Sb2SnSe5 in P1, No. 1, ε_biax = -1.6% in the (001) plane / evGW@r2SCAN / calculated E_g (direct) 2.675 eV